We ran Hartree-Fock on P substituting for Bi (3-fold site) in laitakarite (Bi4Se3) (R-3m) (1 in 16) (remark: doubtful: the k-points may have missed a band edge, or a crossing of bands) and found that its computed maximum bandgap in the neighbourhood of the Fermi energy is 2.460 eV and its computed E_LUMO − E_HOMO is 2.460 eV. We ran MS-PBEl on an Er dopant on an In site in wolframite-type InVO₄ (1 in 4) and found that its computed maximum bandgap in the neighbourhood of the Fermi energy is 2.092 eV and its computed E_LUMO − E_HOMO is 2.092 eV. When SrBi2O6 (P-31m) is measured, the band gap is 1.93 eV (PbSb2O6 type). We ran PBE0@PBE on SrBi₂O₆ (P-31m, No. 162) and found that its computed maximum bandgap in the neighbourhood of the Fermi energy is 3.471 eV and its computed E_LUMO − E_HOMO is 3.471 eV. When the neutral Mn(Mg) defect in a sheet of Mg₂MnCl₆ (supercell of 27 atoms) is calculated with DFT-HSE06, the computed maximum bandgap in the neighbourhood of the Fermi energy is 5.027 eV, the computed E_LUMO − E_HOMO is 5.027 eV, the net spin magnetisation per cell is 20 Bohr magnetons and the highest spin magnetic moment among all atomic sites is 4.621 Bohr magnetons.